amorphous InGaZnO_x (In/Ga/Zn molar ratio 1/3/6), O atom (bonded to 4 Zn; 3.15 Å from the defect) at an O vacancy (charge +2; the missing O was bonded to 1 Ga and 3 Zn; nearest metals Zn at 1.9 Å, Zn at 2.4 Å, Ga at 2.8 Å, Zn at 3.0 Å and Zn at 3.1 Å)
functional: HSE06 on r2SCAN geometries
remark: such values missed their lab check; a learned potential made the glass
¹⁷O quadrupolar coupling constant C_Q: 3.43 MHz

monoclinic HfO2, Cr-on-Hf substitution (Cr_Hf), charge +1, spin 1/2, about C1 symmetry, nucleus: Cr with 6 O at 1.64 to 2.22 Å, part of the defect and with the most spin
functional: r2SCAN on HSE06 geometries
remark: not checked against measurements
CQ(⁵³Cr): -26.3 MHz